Computed values

## GaZnAg (space group I4mm, No. 107), In_Zn, substitution level 1/9
PBEsol results
average DOS within approximately ±0.4 eV of the Fermi level: 0.239 states/eV per atom

## (10-10) W₆Ta surface (space group R-3, No. 148), film thickness 10.3 Å
PBEsol results
vacuum work function: 4.61 eV

## (110) YSO surface (space group Cmce, No. 64), film thickness 10.2 Å
LDA results
ionization potential (IP): 4.40 eV

## AlZn₂Ca₅ (space group Fmmm, No. 69), V_Al[0], 32-atom simulation cell, with respect to the elemental phases
vdW-DF3-opt2 results
remark: doubtful: it includes the strain energy of another functional's geometry
energy of formation: 1.09 eV